Calculated properties

Q: What does r2SCAN give for a (10-10) slab of Al3RhRu2 [#164] (d_slab = 18.2 Å)?
A: The surface energy σ is 2.83 J/m².

Task: estimate the GAM result for a (010) slab of Sn2Ti [#70] (d_slab = 9.7 Å) (remark: doubtful: it includes the strain energy of another functional's geometry).
Answer: surface energy σ 0.98 J/m²

Q: What does r2SCAN give for a (010) slab of double perovskite La2NiO6Pt (d_slab = 5.7 Å)?
A: The surface energy σ is 1.35 J/m².

Task: estimate the PBEsol result for a (100) slab of Ba2F6Mg [#139] (d_slab = 8.0 Å).
Answer: surface energy σ 0.48 J/m²

Task: estimate the PBEsol result for the (11-20) surface of CaAg2S2 [P-3m1] (4.1 Å film).
Answer: surface energy σ 0.60 J/m²

Q: What does LDA give for a (100) slab of CsCuF3 [#127] (d_slab = 12.9 Å) (remark: doubtful: it includes the strain energy of another functional's geometry)?
A: The surface energy σ is 0.46 J/m².

Q: What does MACE-MPA-0 (machine-learned potential) give for a (010) slab of Pb3S4Sn [#12] (d_slab = 6.2 Å)?
A: The surface energy σ is 0.41 J/m².

Task: estimate the PET-OMat-S (machine-learned potential) result for the (10-10) surface of Nb4V2Mo3 [P-3m1] (3.9 Å film).
Answer: surface energy σ 2.47 J/m²